Q: What does r2SCAN+rVV10 give for Ga2Sn2O5 (#15)?
A: The ΔEf is -1.80 eV per atom.

Task: estimate the r2SCAN+U+rVV10 result for AgVNO5 (#2).
Answer: ΔEf -1.15 eV per atom